ordered MgSn₀.₅Ge₀.₅N₂(010) slab [Pmn2₁, #31] by r2SCAN → surface energy 1.36 J/m2
Be3SiAs2Se2 [P-4m2] by r2SCAN → bulk modulus 82 GPa
CoTi₂ [Fd3̄m, #227] by r2SCAN → largest atomic moment 0.83 μB, magnetisation 0.00 T, size of the spin polarisation at Fermi level 0.00 %, lead of parallel spins over the best other order -14 meV per magnetic atom
CdNaBSe₃ [Cc, #9] by r2SCAN+rVV10 → density 4.50 g/cm³, energy above competing phases 41 meV/atom, cohesive energy 3.45 eV/atom
silicon diselenide (SiSe₂) [I4̄, #82] by HSE06 → calculated band gap 3.55 eV; vs experiment: SiSe2 (phase not stated): band gap = 2.4 eV
MgNiO2 [R-3m], temperature: 300 by Boltzmann equation in the hybrid HSE06 → mean width of the phonons, as a share of their frequency, at 300 K by the Boltzmann equation in HSE06 1.19 %, share of the lattice thermal conductivity that is tunnelling between modes at 300 K by the Boltzmann equation in HSE06 1.18 %
yttrium oxyselenide (Y₂O₂Se) [I4/mmm, #139] by r2SCAN → formation energy -3.38 eV/atom
LiBe5NOF12 [P1] by HSE06+D3 → calculated band gap 4.56 eV